Q: What does r2SCAN+rVV10//rev-vdW-DF2 give for the reaction SiCl* → Cl* + Si* on Ni-terminated δ-Ni2Si(100) (axes b < a < c) precovered with 15.3 Si per nm² (1.05 nm² cell) (remark: not checked against measurements; the surface itself rearranges)?
A: The reaction energy relative to isolated adsorbed species, without coadsorbate interactions is -0.15 eV.

Q: What does PBE0-D3(BJ) on r2SCAN+rVV10 geometries give for the reaction In-O + H2S → In-SH + H-O of one molecule with one In-O bond in amorphous InGaZnO4 (at one 2.19 Å bond picked as typical, with the attacked In bonded to 6 O, and the leaving O to 4 In at angles of 108°, 112° and 139° to the bond) (remark: not checked against measurements; a learned potential made the glass; other bonds change too; the search is unsure in glasses with a metal)?
A: The encounter complex energy relative to the infinitely separated molecule and glass is 2.21 eV.

Task: estimate the harmonic transition-state theory on r2SCAN+rVV10//rev-vdW-DF2 result for the reaction CH3CH(CH2)CH3* → CH3C(CH2)CH3* + H* on Al-terminated θ-CuAl2(001) precovered with 2.7 (Cp) per nm² (simulation cell of 1.83 nm² in the surface plane) (remark: the same calculation in rev-vdW-DF2 missed its lab check on clean surfaces' barriers; the layer rearranges into a higher form than its reference, and a lower one may exist).
Answer: 200 °C forward rate constant, log10(k/s⁻¹) 1.0, 300 °C forward rate constant, log10(k/s⁻¹) 3.1, 400 °C forward rate constant, log10(k/s⁻¹) 4.6 and log10 of the reverse rate constant in s⁻¹ at 300 °C, per site at unit coverages -2.0

Task: estimate the CCSD(T)//ωB97X-D3(BJ) result for the gas-phase dissociative ionization e⁻ + SiBr(NMe2)2 → SiBr(NMe2)⁺ + NMe2 + 2 e⁻ (remark: not checked against measurements).
Answer: thermochemical threshold at 0 K 10.45 eV